Computed values

When −3%-strained Si(111) with a mixed 2:1 H/I termination is calculated with PBEsol (remark: counted from the hydrogen-terminated face), the induced surface stress Δσs is 0.0972 N/m.

When the −2.5% strained C-terminated 3C-SiC(111) surface functionalized with ⅔ CN and ⅓ As is calculated with our DFT code (LDA) (remark: counted from the hydrogen-terminated face), the induced surface stress Δσs is -6.08 N/m.

We ran PBEsol on the (111) face of diamond strained by −1% with two-thirds of its sites occupied by hydrogen and one-third by fluorine (remark: counted from the hydrogen-terminated face) and found that its induced surface stress Δσs is 0.0428 N/m.

We ran PBEsol on the −3% strained C-terminated 3C-SiC(111) surface functionalized with ⅔ CN and ⅓ P (remark: counted from the hydrogen-terminated face) and found that its induced surface stress Δσs is -4.83 N/m.

We ran our DFT code (LDA) on F on Ge(111) at −2% strain (remark: counted from the hydrogen-terminated face) and found that its induced surface stress Δσs is -0.995 N/m.

When the (111) silicon face of cubic SiC strained by +2.5% with two-thirds of its sites occupied by fluorine and the rest by chlorine is calculated with VASP (PBE) (remark: counted from the hydrogen-terminated face), the induced surface stress Δσs is -0.430 N/m.

We ran PBEsol on the −3% strained Si-terminated 3C-SiC(111) surface functionalized with ⅔ CN and ⅓ As (remark: counted from the hydrogen-terminated face) and found that its induced surface stress Δσs is -1.63 N/m.

When the 1:1:1 H/I/OH-terminated Si(111) surface (ε = −2%) is calculated with PBEsol (remark: counted from the hydrogen-terminated face), the induced surface stress Δσs is 0.0193 N/m.

When mixed H/SH-functionalized 3C-SiC(111) (Si face, H:SH = 2:1) is calculated with our DFT code (LDA) (remark: counted from the hydrogen-terminated face), the induced surface stress Δσs is -0.180 N/m.

When the (111) silicon face of cubic SiC strained by +2% with two-thirds of its sites occupied by fluorine and the rest by chlorine is calculated with PBEsol (remark: counted from the hydrogen-terminated face), the induced surface stress Δσs is -0.315 N/m.

We ran our DFT code (LDA) on Si(111) terminated with 2/3 ML CH3 and 1/3 ML SiH3 under +1.2% strain (remark: counted from the hydrogen-terminated face) and found that its induced surface stress Δσs is -0.158 N/m.

We ran our DFT code (LDA) on ⅓ Cl + ⅓ H + ⅓ NH2 on the Si face of 3C-SiC(111) at +3% strain (remark: counted from the hydrogen-terminated face) and found that its induced surface stress Δσs is -0.450 N/m.

When Si(111) with mixed Br/Cl/NC termination (1/3 ML each) is calculated with PBEsol (remark: counted from the hydrogen-terminated face), the induced surface stress Δσs is -0.253 N/m.